Simulation summary

* LaF3(0001), ligand transfer F* + SiCl(CH3)3 → Cl* + SiF(CH3)3, which hands Cl to a top La atom (originally bonded to 9 F), 1.33 nm² cell: r2SCAN+rVV10 Bader atomic charge of the reacting lanthanum atom in the transition-state structure 2.37 e, Bader atomic charge of the reacting fluorine atom in the transition-state structure -0.87 e, Bader atomic charge of the reacting silicon atom in the transition-state structure 2.96 e, Bader atomic charge of the reacting chlorine atom in the transition-state structure -0.73 e